transition-state theory on HSE06-D3(BJ)//r2SCAN+rVV10 gives the reaction (O)2Ta(NMe2)3* + H2O → (O)2Ta(NMe2)2(OH)* + HNMe2 (co-reactant's ligand exchange; following O-H* + Ta(NMe2)5 → O-Ta(NMe2)4* + HNMe2 and then O-H* + O-Ta(NMe2)4* → (O)2Ta(NMe2)3* + HNMe2; the grafted Ta is bonded to two O of the surface) on amorphous SiO2 with 4.1 OH per nm² (1.45 nm² cell) (remark: r2SCAN+rVV10 missed its lab check on barriers; a higher saddle may lie on the way; one patch of a glass that a learned potential made) a log10 of the first-order rate constant in s⁻¹ for barrier crossing from the adsorbed state at 300 °C of 7.3 and a log10 of the first-order rate constant in s⁻¹ for barrier crossing from the adsorbed state at 400 °C of 8.0.